Calculated properties

Zr2HfSe6 (space group P-31c) ((0001) biaxial strain, ε = +2%) was studied in HSE06+D3(BJ), where its calculated band gap E_g equals 1.1 eV.
RuMo5 (space group P4/mmm) was studied in r2SCAN, where its volume equals 15 Å^3/atom.
SnNaF2Cl (space group P2_1/m) was studied in r2SCAN, where its calculated band gap E_g equals 3.8 eV.
RuBaN3 (space group Pmc2_1) was studied in OFR2, where its ΔE_f equals -0.4 eV atom⁻¹.
AsS2 (space group C2/m) was studied in HSE06+D3, where its lattice parameter a equals 14.45 Å, its lattice constant b equals 3.667 Å, its c lattice constant equals 11.70 Å, its ρ_calc equals 3.484 g/cm³, its nearest-neighbor distance averaged over all atoms equals 2.165 Å and its conventional unit-cell parameter β equals 121.2 °.
C12H11Cl3CoN6 (space group P-1) was studied in PBEsol+SOC, where its calculated band gap E_g equals 0.9 eV.
ordered CuGa0.5Al0.5S2 (space group I-4) (uniaxial strain ∥ [110]: -3%) was studied in SevenNet-0+D3(BJ) (machine-learned potential), where its volume equals 18 Å^3/atom.
TiOF2 (space group P4/mmm) was studied in LDA, where its volume equals 14 Å^3/atom.